Computed values

PET-OMat-S (machine-learned potential) run on Co2FeMn [No. 123] finished: volume per atom = 11.7 Å³ per atom
DFT-PBEsol run on ZnAgZrC2 [No. 119], -2.4% biaxial strain parallel to (001) finished: electronic DOS in a window of about ±0.2 eV centered on the Fermi energy = 0.423 states/eV per atom, E_strained − E_unstrained = 14.13 meV per atom, avg. in-plane stress (+ = tension) = -5.241 GPa